EuHO (P4/nmm) by the free ion's multiplets -> effective magnetic moment of the free f ion at 300 K 3.1 μ_B
GdAu2In (Fm-3m) by the free ion's multiplets -> effective magnetic moment of the free f ion at 300 K 7.9 μ_B
CmAu2Ge2 (P21/m) by the free ion's multiplets -> effective magnetic moment of the free f ion at 300 K 7.7 μ_B
USbS (P4/nmm) by the free ion's multiplets -> effective magnetic moment of the free f ion at 300 K 3.8 μ_B
TmMg3 (P63/mmc) by the free ion's multiplets -> effective magnetic moment of the free f ion at 300 K 7.6 μ_B
BeO5Sm2Sr (I4/mcm) by the free ion's multiplets -> effective magnetic moment of the free f ion at 300 K 1.6 μ_B
Ce3Pt2Sn3 (Cmcm) by the free ion's multiplets -> effective magnetic moment of the free f ion at 300 K 2.6 μ_B
EuO3Sc (R-3) by the free ion's multiplets -> effective magnetic moment of the free f ion at 300 K 3.1 μ_B
AlLaSm (Pnma) by the free ion's multiplets -> effective magnetic moment of the free f ion at 300 K 1.6 μ_B
GaRh3Sm2 (R-3m) by the free ion's multiplets -> effective magnetic moment of the free f ion at 300 K 1.6 μ_B
Eu2TiO5 (P21/m) by the free ion's multiplets -> effective magnetic moment of the free f ion at 300 K 3.1 μ_B
Ni4P2U (P42/mnm) by the free ion's multiplets -> effective magnetic moment of the free f ion at 300 K 3.7 μ_B